## V_O–H complex near the a-SiO$_2$/a-InGaZnO$_4$ interface, model 2, 3.2 Å into the amorphous InGaZnO4 from interface 1
DFT-HSE06 results
remark: one site in one model; a nearby site is lower; a lower state of another sort isn't counted; a lower structure may be missing; the passivant doesn't stay bonded at the defect; includes a wider rearrangement of the stack; not checked against measurements
binding energy with respect to atomic H (positive = exothermic binding), q = +2 → +2: 2.94 eV